Calculated properties

Q: What does HISS give for a (110) film of CaScAu4 (about 10 Å thick)?
A: The calculated band gap is 0.00 eV.

Task: estimate the rev-vdW-DF2 result for Pt$_{3}$PdSe$_{8}$ [R$\bar{3}$m, No. 166].
Answer: calculated band gap 0.00 eV